1. Ag3Cu7 [Pmmm], (110) surface, 8.1 Å film: r²SCAN (remark: doubtful: the cells may differ in a second way, such as a distortion that only some of them made, so their differences needn't come from the stated change) distance between the film's outermost nuclei 6.527 Å